With transition-state theory with Eckart tunneling on CCSD(T)//ωB97X-D3(BJ), we obtain for MoH(O)2Br + SiH4 → MoH2(O)2 + SiH3Br (gas-phase ligand exchange) (remark: not checked against measurements; its basis overbinds saddles with such heavy atoms, so the barrier is probably too low) a log10 of the rate constant in cm³ molecule⁻¹ s⁻¹ (100 °C, high-pressure limit) of -25.6, a log10 of the rate constant in cm³ molecule⁻¹ s⁻¹ (200 °C, high-pressure limit) of -23.0, a log10 of the rate constant in cm³ molecule⁻¹ s⁻¹ (300 °C, high-pressure limit) of -21.3 and a log10 of the rate constant in cm³ molecule⁻¹ s⁻¹ (400 °C, high-pressure limit) of -20.1.